{"compound": "clean monoclinic HfO₂(001)", "system": "ordered monolayer of the phosphonic acid C7H9O3P (R-PO(OH)2 → RPO3H* + H*, R = benzyl, H* on a surface anion)", "method": "r2SCAN+rVV10 on rev-vdW-DF2 geometries", "remark": "not checked against measurements; the surface may rebuild to a lower form; a small difference, which magnifies errors; at one density or more, includes a rearrangement of the surface; at one density or more, protons moved, so the layer isn't quite the equation's product", "reaction energy per additional molecule as coverage goes from 2.53 to 3.79 nm⁻² (negative if favourable) [eV]": -2.9}